* Ge5S4Se [Immm]: DFT-PBE formation energy -0.20 eV/atom
* HfW2Ta3N6 [Pmm2, orthorhombic]: DFT (r2SCAN) (remark: doubtful: it includes the strain energy of another functional's geometry) formation energy -0.79 eV/atom
* Cu3In3Sb2 [Pmm2, orthorhombic]: DFT-PBEsol (remark: doubtful: it includes the strain energy of another functional's geometry) formation energy 0.12 eV/atom
* Nb6HgSn [Pm-3, cubic]: revPBE (remark: doubtful: it includes the strain energy of another functional's geometry) formation energy -0.02 eV/atom
* Ta3Fe3S8 [R-3m, rhombohedral]: DFT-PBE formation energy -0.62 eV/atom
* CrFeIr4Ge2 [R-3m]: DFT-PBE (remark: doubtful: it includes the strain energy of another functional's geometry) formation energy -0.01 eV/atom
* WReS2Se2 [P3m1, trigonal]: PET-OMat-S (machine-learned potential) (remark: doubtful: it includes the strain energy of another functional's geometry) formation energy -0.41 eV/atom
* Hg3SeTe2 [P3m1, trigonal]: DFT-PBE formation energy -0.17 eV/atom